Within r²SCAN+rVV10, K2VO2S (space group Cmcm) (remark: the magnetic order is undecided) is found to have a largest atom-resolved magnetic moment of 0.86 μB, a spontaneous magnetization of 0.11 T and a ferromagnetic stabilization energy relative to the lowest competing magnetic order of 0.0 meV per magnetic atom.
scandium nitride (ScN) (space group Immm) (nonmagnetic calculation) was studied in r²SCAN, where its ΔEf equals -1.73 eV/atom. As measured, ScN (Fm-3m) has a formation enthalpy of -285 kJ/mol (298 K).
lanthanum copper oxide (La2Cu2O5) (space group Pbam) was studied in r²SCAN+U, where its incompressibility equals 146 GPa.
Within diffusion Monte Carlo on cohesion (with LDA's fixed nodes), Na2C2 (space group Immm) is found to have a cohesive energy E_coh from diffusion quantum Monte Carlo of 4.28 eV/atom.
ordered MgTe0.5Se0.5 (space group P-4m2) (light: 405, lifetime: 1, gap: HSE06, bands: semilocal) was studied in HSE06, with r²SCAN's spin-orbit correction, where its theoretical absorber band gap in the cell equals 2.61 eV.
Within r²SCAN+rVV10, Rb5K4Pt2C4I5 (space group C2) is found to have a G of 10 GPa and an elastic modulus of 26 GPa.
KAl2Sb2O6F (space group R32) was studied in r²SCAN, where its net spin moment equals 0.00 Bohr magnetons per atom.
Within r²SCAN, Be7Ni8Cr14Sn2O40 (space group P1) is found to have a ρ of 5.16 g/cm^3 and a cohesive energy Ec of 5.44 eV/atom.
Within rev-vdW-DF2, hafnium telluride (Hf25Te52) (space group P-3) is found to have a ΔEf of -0.77 eV/atom.
bismuth nickel sulfide (Bi2NiS4) (space group C2/m) was studied in r²SCAN+rVV10, where its largest atom-resolved magnetic moment equals 1.42 μB, its spontaneous magnetization equals 0.00 T and its ferromagnetic stabilization energy relative to the lowest competing magnetic order equals -22.2 meV per magnetic atom.
Within r²SCAN+rVV10, Cu2RuS3 (space group Pmmn) is found to have a ΔEf of -0.17 eV/atom.
nickel chromium oxide (NiCr2O4) (space group Imma) was studied in r²SCAN+U, where its G equals 63 GPa and its elastic modulus equals 171 GPa.
Pt4Si (space group P21/m) was studied in r²SCAN, where its ρ equals 17.05 g/cm^3, its ΔE vs. competing phases equals 40 meV atom⁻¹, its cohesive energy Ec equals 5.92 eV/atom and its D(EF) equals 0.61 per eV per atom.
ordered Mg0.125Zn0.875Co2S4 (space group P-43m) was studied in r²SCAN, where its incompressibility equals 115 GPa.
Within r²SCAN, the (140) surface of cobalt palladium germanide (CoPd5Ge3) (space group Amm2) is found to have a surface energy σ of 1.34 J/m^2.
YScMnNiIr (space group P4/nmm) was studied in r²SCAN, where its ΔEf equals -0.56 eV/atom.